Calculated properties

- amorphous In-Ga-Zn oxide (In:Ga:Zn = 1:3:6), mean spectrum of 8 random O atoms, defect-free, quenched sample 2, 1 eV broadening, energy scale calibrated to ZnO's measured peak: LAK with a full core hole on r²SCAN geometries (remark: such values missed their lab check; a learned potential made the glass) leading-edge position of the O K-edge XAS at σ_abs = 0.25 Mb 532.37 eV, absorption-weighted mean photon energy ⟨E⟩ at the O K edge from 528 to 548 eV 538.52 eV, O K-edge absorption peak energy (single peak) 534.9 eV
- In-Ga-Zn oxide (amorphous, 3:1:2 metal atomic ratio), O atom (neighbours Zn at 1.98 Å (which has 4 O), In at 2.13 Å (6 O), In at 2.19 Å (6 O), In at 2.23 Å (5 O)), defect-free, melt-quenched sample 2, broadened by 1 eV, energy scale aligned to the experimental peak of ZnO: r²SCAN with half a core hole (remark: such values missed their lab check; a learned potential made the glass) leading-edge position of the O K-edge XAS at σ_abs = 0.25 Mb 531.99 eV, absorption-weighted mean photon energy ⟨E⟩ at the O K edge from 528 to 548 eV 538.50 eV, O K-edge absorption peak energy (single peak) 539.2 eV